Calculated properties

The (0 0 1) facet of stolzite (lead tungsten oxide) (11.9 Å thick) was studied in WC, where its electron affinity χ equals 4.1 eV. the ditantalum pentoxide (0 1 0) surface (Cmmm, orthorhombic) (6.6 Å thick) was studied in LAK, where its calculated band gap E$_g$ equals 2.6 eV. Measurements on bulk Ta2O5 (phase not stated) find a band gap of 3.9 eV. the zinc monoxide (10-10) surface (8.4 Å thick) was studied in HSE06@PBE, where its electron affinity χ equals 4.7 eV. When it is measured, the electron affinity is 4.6 eV (single crystal, (10-10) face, sputtered and annealed, extrapolated to time zero after annealing, ARUPS). As substituting for S (next to 3 Mo) in W3MoS2Se6 (P3m1) (1 in 6) was studied in PBE+D3(BJ), where its a equals 3.256 angstrom, its unit-cell edge length c equals 25.14 angstrom, its ⟨d$_{NN}$⟩ (dopant site, 3-fold coordination) equals 2.529 angstrom and its volume change per atom equals 0.125 %.